Calculations on t-PbTiO3(001) (space group P4mm) between Ni-terminated NiAl(001) electrodes in short circuit (16 cation planes, lower termination TiO2, upper termination PbO, CsCl-structured NiAl electrodes epitaxially strained to the film, no intermixing, single domain, P toward the lower interface) with r2SCAN+rVV10 (remark: not checked against measurements; carriers spilled into the film in r2SCAN+rVV10, so barriers and fields reflect a pinned band edge, not the interface) yield an out-of-plane electric field in the film (negative if it opposes the polarization) of -4.5 MV/cm. Calculations on a shorted parallel-plate capacitor made of (0001)-oriented WZ Al0.86B0.14N and (111)-oriented, silicon-terminated CoSi2 electrodes (8 cation planes, ordered alloy with zigzag chains of the minority cation, fluorite-type CoSi2 strained to the film, abrupt single-domain model) with PBEsol on r2SCAN+rVV10 geometries (remark: not checked against measurements; the electrode is strained by up to 7.1%; an electrode reconstructed) yield an out-of-plane electric field in the film (negative if it opposes the polarization) of 1.4 MV/cm. With RPBE on r2SCAN+rVV10 geometries, we obtain for a shorted capacitor of wurtzite Ga0.67Sc0.33N (0001) between Ta-ended TaC(111) electrodes (8 cation planes thick, ordered alloy with zigzag chains of the rarer cation, rock-salt TaC strained to fit the film, abrupt single-domain model) (remark: not checked against measurements) an out-of-plane electric field in the film (negative if it opposes the polarization) of -4.3 MV/cm. With r2SCAN+rVV10, we obtain for a shorted capacitor of wurtzite Zn0.67Mg0.33O (0001) between N-ended WN(0001) electrodes (8 cation planes thick, ordered alloy with zigzag chains of the rarer cation, NiAs-type WN strained to fit the film, abrupt single-domain model) (remark: not checked against measurements; an electrode reconstructed; carriers spilled into the film in r2SCAN+rVV10, so barriers and fields reflect a pinned band edge, not the interface) an out-of-plane electric field in the film (negative if it opposes the polarization) of -2.9 MV/cm. Calculations on a w-Al0.67Sc0.33N(0001) capacitor (Mo(110) electrodes, shorted, V = 0) (8 cation planes thick, ordered alloy with zigzag chains of the rarer cation, bcc Mo strained to fit the film, abrupt single-domain model, with W in place of the metal of the electrode's first plane at its top interface, polarized away from the top interface) with RPBE on r2SCAN+rVV10 geometries (remark: not checked against measurements) yield an out-of-plane electric field in the film (negative if it opposes the polarization) of 2.3 MV/cm. With PBEsol on r2SCAN+rVV10 geometries, we obtain for a shorted capacitor of polar (Pca21) Hf0.5Zr0.5O2 (001) between W(110) electrodes (8 cation planes thick, ordered alloy, bcc W strained to fit the film, abrupt single-domain model, polarization counted from cubic fluorite, with 1/2 O added for each outermost cation at its top interface, polarized away from the top interface) (remark: not checked against measurements) an out-of-plane electric field in the film (negative if it opposes the polarization) of 2.1 MV/cm. Calculations on t-PbZr0.5Ti0.5O3(001) (space group P4mm) between Ir-terminated IrAl(001) electrodes in short circuit (16 cation planes thick, ending in (Zr,Ti)O2 below and PbO above, ordered alloy, CsCl-type IrAl strained to fit the film, abrupt single-domain model, polarized away from the top interface) with LDA on r2SCAN+rVV10 geometries (remark: not checked against measurements; the electrode is strained by up to 5.7%; carriers spilled into the film in r2SCAN+rVV10, so barriers and fields reflect a pinned band edge, not the interface) yield an out-of-plane electric field in the film (negative if it opposes the polarization) of -4.4 MV/cm. With r2SCAN+rVV10, we obtain for a short-circuited Mo(110)/Hf0.5Zr0.5O2(001)/Mo(110) capacitor with a polar Pca2_1 film (8 cation planes thick, ordered alloy, bcc Mo strained to the oxide's in-plane lattice, abrupt single-domain model, P relative to fluorite (cubic), top Mo electrode with its interface plane replaced by W, P away from the top interface) (remark: not checked against measurements) an out-of-plane electric field in the film (negative if it opposes the polarization) of 0.4 MV/cm.